{"formula": "O-vacancy–2H complex near the Al2O3/In0.5Ga0.5As(001) interface, In0.5Ga0.5As cation-terminated", "case": "0.1 Å into the In0.5Ga0.5As from interface 1, the upper cation-terminated (001) face of In0.5Ga0.5As against Al2O3", "xc": "HISS", "remark": "one site in one model; a metastable level in HSE06; the passivant doesn't stay bonded at the defect; the same calculation in HSE06 missed its lab check", "E(+4/+3) − EV, with EV of In0.5Ga0.5As [eV]": 0.44}